DFT results

Formula & Symmetry & Theory & Electron-phonon coupling constant λ (r2SCAN) \\
\hline
β-V2N & P-31m & linear response in r2SCAN & 0.45 \\